Calculated properties

r2SCAN+rVV10 predicts that tetragonal Ho1 P1 S4 (space group I4$_{1}$/acd) (temperature: 300) has a r2SCAN-BTE phonon thermal conductivity at 300 K, maximised over all directions of 1.76 W m-1 K-1, an average lattice thermal conductivity κ$_{L}$ at 300 K without isotope scattering (Boltzmann transport equation, r2SCAN) of 1.61 W m-1 K-1, a proportion of heat-carrying phonon scattering due to four-phonon interactions in an r2SCAN BTE calculation at 300 K of 7 % and a thermal-conductivity-weighted median phonon mean free path at 300 K from r2SCAN BTE calculations of 59.2 nm.

As measured, Y2O3 (Ia-3) has a band gap of 5.6 eV (approximate). evGW0 from r2SCAN gives C-type Y$_{2}$O$_{3}$ a minimum vertical QP gap in eigenvalue-only self-consistent GW with fixed W (evGW0) of 6.46 eV.

r2SCAN meta-GGA gives monoclinic Li1 O2 Sb1 (space group C2/c) (remark: without LO-TO splitting) a maximum zone-center phonon frequency (no LO-TO splitting) of 650 cm⁻¹.

r2SCAN+rVV10 gives trigonal Be6 F30 K8 Li6 Si1 (space group P3) a heat of formation of -3.35 eV/atom.

HSE06 hybrid DFT predicts that Sr2(BH4)I3 (space group Pm) has a calculated direct band gap of 4.75 eV.

r2SCAN meta-GGA gives zinc-blende BeS a lattice thermal conductivity κ$_{L}$ in the c direction at 300 K from the phonon BTE with the r2SCAN functional of 150.10 W m-1 K-1.

HSE06 hybrid DFT predicts that rhombohedral Ag1 Bi2 K1 S4 (space group R-3m) has a calculated direct band gap of 2.08 eV.

r2SCAN with the coupling to phonons predicts that orthorhombic Al2 B4 Sc1 (space group Immm) has a linear specific heat coefficient at the r2SCAN level of 1.94 mJ/(mol K²).

r2SCAN meta-GGA gives ReTeS (space group F-43m) a heat of formation of -0.45 eV/atom.

r2SCAN meta-GGA gives ScRh3Ir2 (space group R-3m) an energy relative to competing phases of 12 meV/atom and an electronic density of states at the Fermi level N(E$_{F}$) of 0.81 per eV per atom.

the Wannier-Mott model (on r2SCAN's masses and permittivity) predicts that trigonal Ge1 H1 K1 Sn1 (space group P3m1) has an a$_{exc}$ (Wannier-Mott) of 92.8 Å and an E$_{b}$ (Wannier-Mott) of 0.008 eV.

r2SCAN meta-GGA predicts that MgSiS4 (space group C2/m) has a V/N of 21.0 Å^3/atom.

r2SCAN+rVV10 predicts that hexagonal C1 Nb2 P1 (space group P6$_{3}$/mmc) has a largest principal plasma frequency of 5.63 eV and a largest minus smallest principal plasma frequency of 0.65 eV.

r2SCAN meta-GGA predicts that orthorhombic F2 Li1 Lu1 O1 (space group Cmcm) has a V/N of 11.2 Å^3/atom.

mBJ predicts that monoclinic Mg2 N3 Ta1 (space group C2/m) has a calculated mBJ band gap indirectness (E$_{dir}$ − E$_{g}$) of 0.29 eV.

r2SCAN meta-GGA predicts that HgHfO3 (space group R-3c) has a modulus of elasticity in shear of 77.3 GPa and a Young's modulus (Y) of 204 GPa.

r2SCAN meta-GGA gives monoclinic La1 Li2 Sb1 Te4 (space group C2) a heat of formation of -1.04 eV/atom.

r2SCAN meta-GGA predicts that hexagonal Au1 Be1 Hf1 (space group P-62m) has a ρ$_{calc}$ of 13.19 g/cm^3, an E$_{coh}$ per atom of 4.92 eV/atom and an electronic density of states at the Fermi level N(E$_{F}$) of 0.533 per eV per atom.

rev-vdW-DF2 predicts that monoclinic Br2 Nb1 O1 (space group Cm) has a magnetic moment of 0.00 μB/atom.

r2SCAN, of the electrons alone, at long wavelengths gives monoclinic As1 Na1 O5 Ti1 (space group Cc) a refractive index (RI) of 1.968 and a Δn of 0.200.

rev-vdW-DF2 gives trigonal Pt2 Sc1 Te6 (space group P-3m1) a heat of formation of -0.60 eV/atom.

DFT (PBEsol) gives hexagonal C1 Sn1 Ti2 (space group P-6m2) an intrinsic resistivity at 300 K of 14.4 micro-ohm cm.

r2SCAN meta-GGA gives rhombohedral Li1 Ni1 Sb1 (space group R-3m) a V/N of 18.5 Å^3/atom.

r2SCAN meta-GGA predicts that tetragonal B4 Ni4 Y1 (space group P4$_{2}$/nmc) has a ρ$_{calc}$ of 6.91 g/cm^3, an energy relative to competing phases of 51 meV/atom, an E$_{coh}$ per atom of 5.73 eV/atom and an electronic density of states at the Fermi level N(E$_{F}$) of 0.60 per eV per atom.

r2SCAN meta-GGA gives monoclinic Bi3 Pt2 Tl1 (space group Pm) a ρ$_{calc}$ of 12.68 g/cm^3, an energy relative to competing phases of 29 meV/atom, an E$_{coh}$ per atom of 3.59 eV/atom and an electronic density of states at the Fermi level N(E$_{F}$) of 0.50 per eV per atom.

r2SCAN meta-GGA predicts that tetragonal I4 Lu2 O2 Zn1 (space group P-4m2) has a V/N of 27.9 Å^3/atom.

r2SCAN+rVV10 predicts that trigonal Na1 O8 Re2 Tl1 (space group P-3m1) has a heat of formation of -1.79 eV/atom.

r2SCAN meta-GGA predicts that monoclinic O6 Sr3 W1 (space group P2$_{1}$/c) (remark: without LO-TO splitting) has a maximum zone-center phonon frequency (no LO-TO splitting) of 799 cm⁻¹.

r2SCAN meta-GGA predicts that tetragonal C1 N2 Zr3 (space group I4/mmm) has a V/N of 12.4 Å^3/atom.

r2SCAN+D4 gives tetragonal P1 S4 Sc1 (space group P4/nbm) a lowest zone-centre optical mode frequency of 93 cm⁻¹, a highest Γ-point phonon frequency including LO–TO splitting of 589 cm⁻¹ and a minimum eigenvalue of the static dielectric tensor of 4.89.

r2SCAN+rVV10 predicts that trigonal F2 Pb1 (space group P-3m1) has a lowest zone-centre optical mode frequency of 81 cm⁻¹, a highest Γ-point phonon frequency including LO–TO splitting of 361 cm⁻¹ and a minimum eigenvalue of the static dielectric tensor of 11.28.

r2SCAN, from the optical spectrum gives cubic Na1 Ni2 Ti1 (space group Fm-3m) an ω$_{p}$,intra of 5.34 eV.